- TiSi (space group Pnma, no. 62), atomic site-swapping disorder, chemical long-range order 0.75 (1 ordered, 0 random), started with aligned moments, static atoms, averaged over all directions: r2SCAN + Kubo-Greenwood on PBEsol geometries (remark: not checked against measurements; may be somewhat high, as the method gives the perfect crystal a resistivity too; the host has few or slow carriers, so it may be off severalfold; the lattice partly rebuilt itself on relaxing; a cell changed shape, which a film might not allow; this functional tends to overestimate metals' moments; relaxed without spin) spin-resolved residual resistivity for spin aligned with the starting magnetization 380 uOhm cm, residual electrical resistivity of the down-spin subband alone (initial moments taken as spin up) 390 uOhm cm
- NiSi (space group Pnma, no. 62), arsenic–oxygen pair, where arsenic replaces silicon and oxygen is displaced from the center of a vacant nickel site,, MnP-type, 96-site supercell, pair separation 2.91 Å, lattice-site separation 2.26 Å, no common host neighbors, O coordinated by 3 Si: r²SCAN (remark: not checked against measurements; may include binding to the vacancy beside O) Eb (positive if bound) 0.531 eV